Simulation summary

We ran HSE on H(P) in zinc-blende AlP (F-43m) (neutral, H relaxed off the site, like an interstitial beside a vacancy) and found that its hydrogen–aluminum separation (2 closest Al atoms neighbouring H or its initial position) is 1.81 Å, its spring constant for stretching between hydrogen and each of the 2 closest aluminum atoms adjacent to it or to its initial position is 1.7 eV/Å², its hydrogen–phosphorus separation (4 closest P atoms neighbouring H or its initial position) is 3.11 Å, its spring constant for stretching between hydrogen and each of the 4 closest phosphorus atoms adjacent to it or to its initial position is 1.0 eV/Å², its H···Al contact distance for the 3rd to 4th closest of the Al atoms adjacent to H or to its site before relaxation is 3.17 Å and its H–Al stretching force constant for the 3rd to 4th nearest Al among the neighbors of H and of its initial site is 0.2 eV/Å².